Calculated properties

At the r2SCAN level, Cs4La7Th5Ge10Se14 (space group P3m1) shows a density of 6.06 g/cm3, a signed distance to the hull of all other phases (positive above) of 129 meV/atom, a crystal binding energy relative to isolated atoms of 4.84 eV per atom and a density of states at the Fermi level of 0.14 per eV per atom.

According to r2SCAN, monoclinic Hf3Tl2CN (space group P21/m) has an average volume per atom of 17.3 A^3/atom.

At the r2SCAN level, rhombohedral Hf3O (space group R-3c) shows a modulus of rigidity (G) of 85 GPa and an E-modulus of 217 GPa.

According to r2SCAN+rVV10, LiMg2AgAs2 (space group I-42d) has a density of 4.38 g/cm3, a signed distance to the hull of all other phases (positive above) of 35 meV/atom and a crystal binding energy relative to isolated atoms of 3.05 eV per atom.

At the the study of adsorption in HSE06 (starting from r2SCAN's structures) level, the (10-10) trigonal Zr15WN16 surface (space group P-3m1) (remark: on one of two sides that nearly tie) shows a hydrogen adsorption energy calculated with the HSE06 hybrid functional of -1.05 eV and a hydrogen adsorption energy minus nitrogen adsorption energy with the HSE06 hybrid functional of 0.36 eV.

At the PBEsol level, the (100) orthorhombic ZrNbNi6 surface (space group Pmm2) (treated as non-magnetic) shows a surface energy σ of 2.34 J m⁻².

At the r2SCAN level, monoclinic AlGe8 (space group C2/m) shows an enthalpy of formation of 0.03 eV per atom.

At the r2SCAN level, NiPtSi4 (space group P4/mmm) shows a density of 6.98 g/cm3, a signed distance to the hull of all other phases (positive above) of 45 meV/atom, a crystal binding energy relative to isolated atoms of 5.20 eV per atom and a density of states at the Fermi level of 0.26 per eV per atom.

According to r2SCAN, rhombohedral Y26Ni5Co9Si13I25 (space group R3) has an average volume per atom of 27.9 A^3/atom.

At the r2SCAN level, the (101) tetragonal CuCd2MnS4 surface (space group I-42m) shows a vacuum work function of 5.68 eV.

At the r2SCAN level, the (11-20) hexagonal Ca27PdC27Se8 surface (space group P-6m2) shows an ionization potential (IP) of 3.32 eV.

According to r2SCAN, rhombohedral NiPd (space group R-3m) has a magnetization M of 0.56 μ_B/atom.

According to r2SCAN+rVV10, K5In4Br9 (space group I4/mmm) has an enthalpy of formation of -1.40 eV per atom.

At the r2SCAN0 level, Ba26MgO27 (space group Fm-3m) shows a theoretical E_gap of 4.24 eV.

At the r2SCAN, against HSE06's band edges level, a Co substitutional on Ni in tetragonal LiNiAlO4 (space group P4122) shows a donor depth below Ec of 2.39 eV, an acceptor ionisation energy (EA − EV) of 2.34 eV, a distance of the deepest charge transition level from the closer band edge of 0.94 eV, an acceptor-related photoluminescence band maximum ħω_max of 1.94 eV and a classical energy barrier to non-radiative capture at the defect of 2.34 eV.

At the PBEsol level, orthorhombic Ca5Y4Ge10 (space group Cmmm) shows an enthalpy of formation of -0.78 eV per atom.